Computed values

## Ru(0001)-p(2×2)-O (θ = 1/4, hcp sites), surface Ru atom (bonded to H and 9 Ru; 1.2 Å below the adsorbate-free surface's top heavy atom; one of 2 alike) beside reacted SiH3Cl (split into ClHSi (on O and Ru) and 2 × H (on Ru)), areal coverage of 0.99 per square nanometer
RPBE ΔSCF on r2SCAN+rVV10 geometries results
remark: its lab check passed, but had no case like this; other products may be lower
Ru 3d5/2 XPS peak position on a Fermi-referenced binding-energy scale calibrated with one measured line: 279.56 eV
Ru 3d5/2 CLS relative to the substrate component: -0.44 eV

## clean (110)-oriented RuAl surface, surface Ru atom (bonded to H, 6 Al and 4 Ru, and to Si of the adsorbate; 0.1 Å above the adsorbate-free surface's top heavy atom; one of 2 alike) beside reacted SiH2(NMe2)2 (split into C4H12N2Si (on Al and Ru) and 2 × H (on Ru)), areal coverage of 1.00 per square nanometer
r2SCAN ΔSCF on r2SCAN+rVV10 geometries results
remark: its lab check passed, but had no case like this; its calibration, in a metal, may not carry over; other products may be lower
Ru 3d5/2 XPS peak position on a Fermi-referenced binding-energy scale calibrated with one measured line: 278.91 eV